Simulation summary

transition-state theory on r²SCAN+rVV10 predicts that bis(ethylcyclopentadienyl)ruthenium adsorbed on a full inhibitor layer of 2,2,6,6-tetramethyl-3,5-heptanedione (enol) (bound by Hthd → C11H19O2* + ½ H2; 1.3 per nm²), less one molecule per cell, on bare Cu(111) (1.48 nm² cell) (remark: not checked against measurements; the inhibitors move aside, over an unknown barrier; with estimated vibrations) has a Arrhenius activation energy of molecular desorption (250 °C) of 1.07 eV, a log10 of the prefactor of molecular desorption in s⁻¹ (250 °C) of 18.2, a log10 of the rate constant of molecular desorption in s⁻¹ (150 °C) of 5.5, a log10 of the rate constant of molecular desorption in s⁻¹ (250 °C) of 8.0 and a log10 of the rate constant of molecular desorption in s⁻¹ (350 °C) of 9.6.
transition-state theory on optB88-vdW//r²SCAN+rVV10 gives dicarbonyl(cyclopentadienyl)(ethyl)ruthenium adsorbed on methylated amorphous SiO2 (a model of SiOCH), with 2.8 Si-CH3 and 1.4 OH per nm² (1.45 nm² cell) (remark: not checked against measurements; one patch of a glass that a learned potential made; the slab may have a lower form) a Arrhenius activation energy of molecular desorption (250 °C) of 0.87 eV, a log10 of the rate constant of molecular desorption in s⁻¹ (150 °C) of 8.0, a log10 of the rate constant of molecular desorption in s⁻¹ (250 °C) of 10.0, a log10 of the rate constant of molecular desorption in s⁻¹ (350 °C) of 11.3 and a log10 of the rate constant of molecular desorption in s⁻¹ (450 °C) of 12.2.
transition-state theory on optB88-vdW//r²SCAN+rVV10 predicts that MoO2Cl2 adsorbed on a full inhibitor layer of CF3C2H4SH (bound by CF3C2H4SH + OH* → C3H4SF3* + H2O; 2.7 per nm²) on a-Al2O3 slab with 7.2 surface OH per nm² (1.11 nm² cell) (remark: not checked against measurements; one patch of a glass that a learned potential made; the slab has a lower form; with estimated vibrations) has a Arrhenius activation energy of molecular desorption (400 °C) of 1.28 eV, a log10 of the rate constant of molecular desorption in s⁻¹ (250 °C) of 4.9, a log10 of the rate constant of molecular desorption in s⁻¹ (400 °C) of 7.7 and a log10 of the rate constant of molecular desorption in s⁻¹ (550 °C) of 9.4.
transition-state theory on optB88-vdW//r²SCAN+rVV10 predicts that bis(cyclopentadienyl)ruthenium adsorbed on model native oxide of W: a-WO3, 4.1 OH nm⁻² (1.46 nm² cell) (remark: not checked against measurements; one patch of a glass that a learned potential made) has a Arrhenius activation energy of molecular desorption (250 °C) of 1.00 eV, a log10 of the rate constant of molecular desorption in s⁻¹ (150 °C) of 5.0, a log10 of the rate constant of molecular desorption in s⁻¹ (250 °C) of 7.3, a log10 of the rate constant of molecular desorption in s⁻¹ (350 °C) of 8.8 and a log10 of the rate constant of molecular desorption in s⁻¹ (450 °C) of 9.9.
transition-state theory on optB88-vdW//r²SCAN+rVV10 gives bis(cyclopentadienyl)ruthenium adsorbed on a full inhibitor layer of acetic acid (bound by AcOH → C2H3O2* + ½ H2; 7.6 per nm²), less one molecule per cell, on bare Ru(0001) (1.57 nm² cell) (remark: not checked against measurements; with estimated vibrations) a Arrhenius activation energy of molecular desorption (250 °C) of 0.49 eV, a log10 of the rate constant of molecular desorption in s⁻¹ (150 °C) of 10.5, a log10 of the rate constant of molecular desorption in s⁻¹ (250 °C) of 11.6 and a log10 of the rate constant of molecular desorption in s⁻¹ (350 °C) of 12.3.
transition-state theory on optB88-vdW//r²SCAN+rVV10 predicts that tetrakis(dimethylamido)hafnium adsorbed on a full inhibitor layer of butyl(dimethylamino)dimethylsilane (bound by SiMe2(nBu)(NMe2) → SiC8H20N* + ½ H2; 2.0 per nm²) on bare W(110) (1.48 nm² cell) (remark: not checked against measurements; with estimated vibrations) has a Arrhenius activation energy of molecular desorption (250 °C) of 1.09 eV, a log10 of the rate constant of molecular desorption in s⁻¹ (150 °C) of 6.1, a log10 of the rate constant of molecular desorption in s⁻¹ (250 °C) of 8.6 and a log10 of the rate constant of molecular desorption in s⁻¹ (350 °C) of 10.3.
transition-state theory on rev-vdW-DF2//r²SCAN+rVV10 gives MoCl5 adsorbed on a full inhibitor layer of acetic acid (bound by AcOH + OH* → C2H3O2* + H2O; 4.5 per nm²), less one molecule per cell, on hydroxylated m-ZrO2(-111) surface (4.5 bridging OH/nm²) (1.33 nm² cell) (remark: not checked against measurements; with estimated vibrations) a Arrhenius activation energy of molecular desorption (400 °C) of 0.71 eV, a log10 of the rate constant of molecular desorption in s⁻¹ (250 °C) of 10.9 and a log10 of the rate constant of molecular desorption in s⁻¹ (400 °C) of 12.5.
transition-state theory on optB88-vdW//r²SCAN+rVV10 gives tetrakis(dimethylamido)hafnium adsorbed on a full inhibitor layer of 1,2,4-triazole (bound by triazole + OH* → C2H2N3* + H2O; 4.2 per nm²) on a-HfO2 slab with 6.7 surface OH per nm² (1.19 nm² cell) (remark: not checked against measurements; one patch of a glass that a learned potential made; with estimated vibrations) a Arrhenius activation energy of molecular desorption (250 °C) of 1.46 eV, a log10 of the rate constant of molecular desorption in s⁻¹ (150 °C) of 4.7, a log10 of the rate constant of molecular desorption in s⁻¹ (250 °C) of 8.0 and a log10 of the rate constant of molecular desorption in s⁻¹ (350 °C) of 10.3.
transition-state theory on rev-vdW-DF2//r²SCAN+rVV10 gives MoO2Cl2 adsorbed on a full inhibitor layer of hexamethyldisilazane (bound by SiMe3(NHSiMe3) → Si2C6H18N* + ½ H2; 1.7 per nm²), less one molecule per cell, on clean (100)-oriented TiN surface (1.78 nm² cell) (remark: not checked against measurements; its electronic state is in doubt; with estimated vibrations) a Arrhenius activation energy of molecular desorption (400 °C) of 4.24 eV, a log10 of the rate constant of molecular desorption in s⁻¹ (250 °C) of -21.8, a log10 of the rate constant of molecular desorption in s⁻¹ (400 °C) of -12.7 and a log10 of the rate constant of molecular desorption in s⁻¹ (550 °C) of -6.9.
transition-state theory on optB88-vdW//r²SCAN+rVV10 predicts that MoCl5 adsorbed on a full inhibitor layer of butanal (bound by butanal → C4H7O* + H*; 3.8 per nm²), less one molecule per cell, on clean C54-TiSi2(001) (1.57 nm² cell) (remark: not checked against measurements; a better pose may have been missed; the slab has a lower form; with estimated vibrations) has a Arrhenius activation energy of molecular desorption (400 °C) of 1.87 eV, a log10 of the rate constant of molecular desorption in s⁻¹ (250 °C) of 1.3, a log10 of the rate constant of molecular desorption in s⁻¹ (400 °C) of 5.4 and a log10 of the rate constant of molecular desorption in s⁻¹ (550 °C) of 7.9.
transition-state theory on r²SCAN+rVV10 predicts that hexamethyldisilazane adsorbed on bare Mo(110) surface (1.12 nm² cell) has a Arrhenius activation energy of molecular desorption (250 °C) of 1.07 eV, a log10 of the prefactor of molecular desorption in s⁻¹ (250 °C) of 19.5, a log10 of the rate constant of molecular desorption in s⁻¹ (150 °C) of 6.7, a log10 of the rate constant of molecular desorption in s⁻¹ (250 °C) of 9.2, a log10 of the rate constant of molecular desorption in s⁻¹ (350 °C) of 10.8 and a log10 of the rate constant of molecular desorption in s⁻¹ (450 °C) of 12.0.
transition-state theory on r²SCAN+rVV10 predicts that tricarbonyl(trimethylenemethane)ruthenium adsorbed on a full inhibitor layer of butylamine (bound by BuNH2 → C4H11N*; 1.7 per nm²), less one molecule per cell, on amorphous Si3N4 with 4.3 NH2 and 4.3 NH per nm² (1.16 nm² cell) (remark: not checked against measurements; one patch of a glass that a learned potential made; the slab has a lower form; with estimated vibrations) has a Arrhenius activation energy of molecular desorption (250 °C) of 0.62 eV, a log10 of the prefactor of molecular desorption in s⁻¹ (250 °C) of 17.6, a log10 of the rate constant of molecular desorption in s⁻¹ (150 °C) of 10.1, a log10 of the rate constant of molecular desorption in s⁻¹ (250 °C) of 11.6 and a log10 of the rate constant of molecular desorption in s⁻¹ (350 °C) of 12.5.
transition-state theory on ωB97M-V//r²SCAN+rVV10 predicts that butanethiol adsorbed on Si0.5Ge0.5(100), with OH on each dimer's Si and H on its Ge, on alternate sides of the row (1.22 nm² cell) (remark: not checked against measurements; one random arrangement of the alloy) has a Arrhenius activation energy of molecular desorption (250 °C) of 0.55 eV, a log10 of the rate constant of molecular desorption in s⁻¹ (150 °C) of 10.6, a log10 of the rate constant of molecular desorption in s⁻¹ (250 °C) of 11.9 and a log10 of the rate constant of molecular desorption in s⁻¹ (350 °C) of 12.8.
transition-state theory on r²SCAN+rVV10 gives ethanol adsorbed on OH-covered Cu2O(100) (5.6 bridging OH per nm²), a model for native Cu oxide (1.43 nm² cell) (remark: not checked against measurements) a Arrhenius activation energy of molecular desorption (250 °C) of 0.67 eV, a log10 of the prefactor of molecular desorption in s⁻¹ (250 °C) of 16.6, a log10 of the rate constant of molecular desorption in s⁻¹ (150 °C) of 8.6, a log10 of the rate constant of molecular desorption in s⁻¹ (250 °C) of 10.1, a log10 of the rate constant of molecular desorption in s⁻¹ (350 °C) of 11.1 and a log10 of the rate constant of molecular desorption in s⁻¹ (450 °C) of 11.9.
transition-state theory on optB88-vdW//r²SCAN+rVV10 gives Si2H6 adsorbed on bare Si(100), with buckled dimers (p(2×2)) (1.18 nm² cell) (remark: not checked against measurements) a Arrhenius activation energy of molecular desorption (250 °C) of 0.59 eV, a log10 of the rate constant of molecular desorption in s⁻¹ (150 °C) of 8.8, a log10 of the rate constant of molecular desorption in s⁻¹ (250 °C) of 10.1, a log10 of the rate constant of molecular desorption in s⁻¹ (350 °C) of 11.0 and a log10 of the rate constant of molecular desorption in s⁻¹ (450 °C) of 11.6.
transition-state theory on optB88-vdW//r²SCAN+rVV10 gives bis(ethylcyclopentadienyl)ruthenium adsorbed on a full inhibitor layer of (dimethylamino)trimethylsilane (bound by SiMe3(NMe2) + H* → SiC3H9* + C2H7N; 3.9 per nm²), less one molecule per cell, on a-Ta2O5 slab with 4.7 surface OH per nm² (1.27 nm² cell) (remark: not checked against measurements; crowded by its periodic images; one patch of a glass that a learned potential made; the slab has a lower form; with estimated vibrations) a Arrhenius activation energy of molecular desorption (250 °C) of 0.89 eV, a log10 of the rate constant of molecular desorption in s⁻¹ (150 °C) of 7.6, a log10 of the rate constant of molecular desorption in s⁻¹ (250 °C) of 9.7 and a log10 of the rate constant of molecular desorption in s⁻¹ (350 °C) of 11.0.